First-principles data

crystal & symmetry & system & functional & remark & magnetic moment per atom [μB per atom] \\
\hline
VZrCN & #156 & - & DFT (r2SCAN) & - & 0.26 \\
L21 Ni2MnSn (1 1 0) & - & film thickness 8.4 Å & DFT-PBEsol & - & 1.06 \\
MnFe2Ni3 (1 1 0) & #47 & film thickness 6.1 Å & DFT (r2SCAN) & - & 1.90 \\
Pb2FeTaO6 & #225 & - & DFT-PBEsol & not the ground state & 0.49 \\